Ag₁₂AlSn₃ in P4/mmm, Au_Ag (site 1 of 5), 8.33% Au doping by DFT (r2SCAN) (remark: doubtful) -> electronic density of states near the Fermi level (within about 0.4 eV) 0.265 states/eV per atom
HfZr₆In in P4/mmm, neutral V_Zr (next to 4 In and 8 Zr), 32-atom supercell by DFT (PBEsol) -> electronic density of states near the Fermi level (within about 0.4 eV) 1.201 states/eV per atom